Simulation summary

At the r2SCAN with spin–orbit coupling level, electrons in GeIrTe [P21/c] (remark: The undoped crystal's own electrons and holes change the coefficient by 10 μV/K or more up to 10¹⁸ per cm³ at 900 K, and the second set's often at heavier doping and lower temperature too. Those values hang on the gap, and on giving electrons and holes the same relaxation time. r2SCAN usually makes a gap too narrow. HSE06 gives these bands a gap of 1.32 eV) shows a Seebeck coefficient at 900 K and a carrier concentration of 1e+18 cm⁻³ of -366 μV/K, a Seebeck coefficient at 900 K and a carrier concentration of 1e+19 cm⁻³ of -538 μV/K, a Seebeck coefficient at 900 K and a carrier concentration of 1e+20 cm⁻³ of -352 μV/K and a Seebeck coefficient at 900 K and a carrier concentration of 1e+21 cm⁻³ of -177 μV/K.

According to r2SCAN with spin–orbit coupling, electron carriers in tetragonal BiOSbSr4 [I4mm] has a Seebeck coefficient at 900 K and a carrier concentration of 1e+18 cm⁻³ of -501 μV/K, a Seebeck coefficient at 900 K and a carrier concentration of 1e+19 cm⁻³ of -316 μV/K and a Seebeck coefficient at 900 K and a carrier concentration of 1e+20 cm⁻³ of -155 μV/K.

At the r2SCAN with spin–orbit coupling level, holes in the valence band of orthorhombic Ag2Se4SnSr [I222] (remark: The undoped crystal's own electrons and holes change the coefficient by 10 μV/K or more up to 10¹⁸ per cm³ at 300 K, up to 10¹⁹ at 600 K and up to 10¹⁹ at 900 K, and the second set's often at heavier doping and lower temperature too. Those values hang on the gap, and on giving electrons and holes the same relaxation time. r2SCAN usually makes a gap too narrow. HSE06 gives these bands a gap of 0.62 eV) shows a Seebeck coefficient at 900 K and a carrier concentration of 1e+18 cm⁻³ of 23 μV/K, a Seebeck coefficient at 900 K and a carrier concentration of 1e+19 cm⁻³ of 134 μV/K and a Seebeck coefficient at 900 K and a carrier concentration of 1e+20 cm⁻³ of 144 μV/K.

According to HSE06 with spin–orbit coupling, electron carriers in alpha-Hf2O9P2 has a Seebeck coefficient at 900 K and a carrier concentration of 1e+18 cm⁻³ of -728 μV/K, a Seebeck coefficient at 900 K and a carrier concentration of 1e+19 cm⁻³ of -530 μV/K, a Seebeck coefficient at 900 K and a carrier concentration of 1e+20 cm⁻³ of -332 μV/K and a Seebeck coefficient at 900 K and a carrier concentration of 1e+21 cm⁻³ of -137 μV/K.

According to HSE06 with spin–orbit coupling, holes in the valence band of rhombohedral CdGaSbSe [R3m] has a Seebeck coefficient at 900 K and a carrier concentration of 1e+18 cm⁻³ of 484 μV/K, a Seebeck coefficient at 900 K and a carrier concentration of 1e+19 cm⁻³ of 319 μV/K and a Seebeck coefficient at 900 K and a carrier concentration of 1e+20 cm⁻³ of 160 μV/K.

According to HSE06 with spin–orbit coupling, electron carriers in monoclinic Ba2CaSe4Sr [P2/m] has a Seebeck coefficient at 900 K and a carrier concentration of 1e+18 cm⁻³ of -635 μV/K, a Seebeck coefficient at 900 K and a carrier concentration of 1e+19 cm⁻³ of -437 μV/K, a Seebeck coefficient at 900 K and a carrier concentration of 1e+20 cm⁻³ of -245 μV/K and a Seebeck coefficient at 900 K and a carrier concentration of 1e+21 cm⁻³ of -90 μV/K.

At the HSE06 with spin–orbit coupling level, electrons in α-SnS [Pnma] shows a Seebeck coefficient at 900 K and a carrier concentration of 1e+18 cm⁻³ of -332 μV/K, a Seebeck coefficient at 900 K and a carrier concentration of 1e+19 cm⁻³ of -295 μV/K and a Seebeck coefficient at 900 K and a carrier concentration of 1e+20 cm⁻³ of -130 μV/K.

According to r2SCAN with spin–orbit coupling, electron carriers in rhombohedral Cl3Sc [R-3] (remark: The electrons are so heavy that they may hop rather than move in bands, which the calculation assumes) has a Seebeck coefficient at 900 K and a carrier concentration of 1e+18 cm⁻³ of -863 μV/K, a Seebeck coefficient at 900 K and a carrier concentration of 1e+19 cm⁻³ of -664 μV/K, a Seebeck coefficient at 900 K and a carrier concentration of 1e+20 cm⁻³ of -466 μV/K and a Seebeck coefficient at 900 K and a carrier concentration of 1e+21 cm⁻³ of -265 μV/K.

According to r2SCAN with spin–orbit coupling, holes in CuAlCl4 [P-42c] (remark: The holes are so heavy that they may hop rather than move in bands, which the calculation assumes) has a Seebeck coefficient at 900 K and a carrier concentration of 1e+18 cm⁻³ of 866 μV/K, a Seebeck coefficient at 900 K and a carrier concentration of 1e+19 cm⁻³ of 668 μV/K, a Seebeck coefficient at 900 K and a carrier concentration of 1e+20 cm⁻³ of 470 μV/K and a Seebeck coefficient at 900 K and a carrier concentration of 1e+21 cm⁻³ of 273 μV/K.

At the r2SCAN with spin–orbit coupling level, electron carriers in triclinic BaF2O7Si2Y2 [P-1] shows a Seebeck coefficient at 900 K and a carrier concentration of 1e+18 cm⁻³ of -678 μV/K, a Seebeck coefficient at 900 K and a carrier concentration of 1e+19 cm⁻³ of -480 μV/K, a Seebeck coefficient at 900 K and a carrier concentration of 1e+20 cm⁻³ of -287 μV/K and a Seebeck coefficient at 900 K and a carrier concentration of 1e+21 cm⁻³ of -124 μV/K.

According to r2SCAN with spin–orbit coupling, holes in the valence band of monoclinic BiO3Y [C2/m] has a Seebeck coefficient at 900 K and a carrier concentration of 1e+18 cm⁻³ of 765 μV/K, a Seebeck coefficient at 900 K and a carrier concentration of 1e+19 cm⁻³ of 566 μV/K, a Seebeck coefficient at 900 K and a carrier concentration of 1e+20 cm⁻³ of 368 μV/K and a Seebeck coefficient at 900 K and a carrier concentration of 1e+21 cm⁻³ of 173 μV/K.

According to r2SCAN with spin–orbit coupling, electron carriers in orthorhombic AgCl2Cs has a Seebeck coefficient at 900 K and a carrier concentration of 1e+18 cm⁻³ of -524 μV/K, a Seebeck coefficient at 900 K and a carrier concentration of 1e+19 cm⁻³ of -328 μV/K and a Seebeck coefficient at 900 K and a carrier concentration of 1e+20 cm⁻³ of -148 μV/K.

According to HSE06 with spin–orbit coupling, holes in the valence band of orthorhombic In4S5Se [Pmmn] has a Seebeck coefficient at 900 K and a carrier concentration of 1e+18 cm⁻³ of 712 μV/K, a Seebeck coefficient at 900 K and a carrier concentration of 1e+19 cm⁻³ of 519 μV/K, a Seebeck coefficient at 900 K and a carrier concentration of 1e+20 cm⁻³ of 323 μV/K and a Seebeck coefficient at 900 K and a carrier concentration of 1e+21 cm⁻³ of 147 μV/K.

At the r2SCAN with spin–orbit coupling level, holes in the valence band of monoclinic Ge2O7SrTi [C2] shows a Seebeck coefficient at 900 K and a carrier concentration of 1e+18 cm⁻³ of 832 μV/K, a Seebeck coefficient at 900 K and a carrier concentration of 1e+19 cm⁻³ of 634 μV/K, a Seebeck coefficient at 900 K and a carrier concentration of 1e+20 cm⁻³ of 436 μV/K and a Seebeck coefficient at 900 K and a carrier concentration of 1e+21 cm⁻³ of 241 μV/K.

At the r2SCAN with spin–orbit coupling level, holes in the valence band of alpha-AlCaF5 [C2/c] (remark: The holes are so heavy that they may hop rather than move in bands, which the calculation assumes) shows a Seebeck coefficient at 900 K and a carrier concentration of 1e+18 cm⁻³ of 882 μV/K, a Seebeck coefficient at 900 K and a carrier concentration of 1e+19 cm⁻³ of 684 μV/K, a Seebeck coefficient at 900 K and a carrier concentration of 1e+20 cm⁻³ of 486 μV/K and a Seebeck coefficient at 900 K and a carrier concentration of 1e+21 cm⁻³ of 288 μV/K.

According to HSE06 with spin–orbit coupling, holes in MoS2 [P-6m2] has a Seebeck coefficient at 900 K and a carrier concentration of 1e+18 cm⁻³ of 645 μV/K, a Seebeck coefficient at 900 K and a carrier concentration of 1e+19 cm⁻³ of 447 μV/K, a Seebeck coefficient at 900 K and a carrier concentration of 1e+20 cm⁻³ of 257 μV/K and a Seebeck coefficient at 900 K and a carrier concentration of 1e+21 cm⁻³ of 118 μV/K.